Compound  Space group  Case  Theory  Remark  Result  measured
In5AlN3Sb3  #38  -  MACE-MPA-0 (machine-learned potential)  -  heat of formation 0.3 eV/atom  -
Hf2Nb2WC5 (hafnium niobium tungsten carbide)  #160  ordered R3m structure with 10% unlike-atom pairs  r²SCAN  -  cell volume per atom 12 A^3/atom  -
2H-TaSe2  -  +1.2% axial strain in the [1-100] direction  MS-PBEl  -  electronic density of states near the Fermi level (within about 0.2 eV) 0.787 states/eV per atom  -
Pb2SnS3 (lead tin sulfide)  #71  input structure: Imm2  DFT-LDA  -  cell volume per atom 24 A^3/atom  -
Ti6MgS2  P-62m  -  DFT-LDA  doubtful: it includes the strain energy of another functional's geometry  heat of formation -0.6 eV/atom  -
Fe2CoNi intermetallic  #123  -  SevenNet-0 (machine-learned potential)  -  shear modulus (VRH average) 44.99 GPa; isotropic Young's modulus in the Voigt–Reuss–Hill (VRH) scheme 124.4 GPa; elastic stiffness coefficient c11 201.0 GPa; elastic stiffness coefficient c12 178.1 GPa; elastic stiffness coefficient c13 160.6 GPa; elastic stiffness coefficient c33 198.3 GPa  -
Au4In  Imma  on the lattice of Pt4In  DFT-LDA  doubtful  electronic density of states near the Fermi level (within about 0.2 eV) 0.302 states/eV per atom  -
CoPt3 intermetallic  #129  -  GGA-PBEsol  -  electronic density of states near the Fermi level (within about 0.2 eV) 1.428 states/eV per atom; spin polarization near the Fermi level -14.60 %; E_MAE (easy axis > 0) 0.080 meV/atom; magnetocrystalline anisotropy energy density (positive for an easy axis) 0.920 MJ/m³; mL (most magnetic element) 0.058 μB  CoPt3 (phase not stated): magnetic anisotropy constant = 0.38 MJ/m³ (uniaxial perpendicular Ku, polycrystalline MBE film grown on silica at 300 C)